Calculations on one impact of a neutral 6.8 eV Xe atom on clean Pt(111) (angle to normal: 30°, impact parameters: 1.34 Å and 1.09 Å (two top-layer Pt atoms), slab temperature: 0 K, depth origin: topmost host atom, positive downward) with r2SCAN molecular dynamics (remark: one trajectory, not a mean) yield a total kinetic energy of the slab atoms after 395.5 fs of 1.43 eV.

Calculations on one impact of a neutral 25 eV He atom on clean W(100) (θ = 0° from the surface normal, impact parameters b1 = 1.65 Å and b2 = 1.80 Å (both top-layer W), T_slab = 0 K, depth = 0 at the topmost host atom, negative above) with r2SCAN molecular dynamics (remark: one trajectory, not a mean) yield a total kinetic energy of the slab atoms after 0.4 fs of 0.00 eV, a total kinetic energy of the slab atoms after 2.3 fs of 0.00 eV, a total kinetic energy of the slab atoms after 4.1 fs of 0.00 eV, a total kinetic energy of the slab atoms after 6.1 fs of 0.00 eV, a total kinetic energy of the slab atoms after 8 fs of 0.00 eV and a total kinetic energy of the slab atoms after 10.1 fs of 0.02 eV.

Calculations on one impact of a neutral 35 eV Ar atom on bare MgO(100) (incident along the normal, on a line that passes 1.09 Å from O at the top and 1.11 Å from Mg at the top, slab at 0 K, depths below the host's highest atom, negative above it) with r2SCAN molecular dynamics (remark: the total energy wasn't well conserved; one trajectory, not a mean) yield a total kinetic energy of the slab atoms after 28 fs of 12.36 eV, a total kinetic energy of the slab atoms after 42.1 fs of 14.40 eV, a total kinetic energy of the slab atoms after 113 fs of 11.05 eV, a total kinetic energy of the slab atoms after 141.8 fs of 9.32 eV, a total kinetic energy of the slab atoms after 176.4 fs of 11.00 eV and a total kinetic energy of the slab atoms after 198.3 fs of 10.92 eV.

Calculations on one impact of a neutral 15 eV Ar atom on F-passivated 2×1 Si(100) surface with each dimer atom capped by a single F (incident along the normal, on a line that passes 1.31 Å from Si 2.5 Å below the top and 0.63 Å from Si 3.9 Å below the top, slab at 0 K, depths below the host's highest atom, negative above it) with r2SCAN molecular dynamics (remark: one trajectory, not a mean) yield a total kinetic energy of the slab atoms after 1.3 fs of 0.00 eV, a total kinetic energy of the slab atoms after 8.9 fs of 0.00 eV, a total kinetic energy of the slab atoms after 16.6 fs of 0.01 eV, a total kinetic energy of the slab atoms after 24.4 fs of 0.14 eV, a total kinetic energy of the slab atoms after 32.5 fs of 0.56 eV and a total kinetic energy of the slab atoms after 40.5 fs of 0.87 eV.